Calculated properties

Hf3 O8 W1 [Cmmm]
functional: PBE
remark: doubtful
formation enthalpy: -2.91 eV/atom

C1 Hf5 N4 [R-3m]
functional: PET-MAD-S 1.6 (machine-learned potential)
formation enthalpy: -1.78 eV/atom

CaCdO2 [P4/mmm]
functional: PBE
formation enthalpy: -1.67 eV/atom

Cd3 S1 Se1 Te1 [P3m1]
functional: PBEsol
formation enthalpy: -0.48 eV/atom